| crystal | system | method | remark | log10 k (k in s⁻¹) at 200 °C | log10 k (k in s⁻¹) at 300 °C | log10 k (k in s⁻¹) at 400 °C |
|---|---|---|---|---|---|---|
| H diffusion into the Ru(10$\bar{1}$0) surface | 1.4 H atoms per nm², from the lowest-energy adsorption site to the lowest-energy subsurface site at depth ≤ 2.15 Å, without tunneling | r2SCAN+rVV10 + harmonic transition-state theory on rescaled rev-vdW-DF2 geometries and vibrations | - | -0.8 | 1.6 | 3.3 |
| outward diffusion of H at the Al/Rh-terminated RhAl(110) surface | 1.3 H atoms/nm², from its most stable site up to 2.15 Å deep to that on the surface, no tunneling | rev-vdW-DF2 + harmonic transition-state theory | not checked against measurements | 12.9 | 13.0 | 13.0 |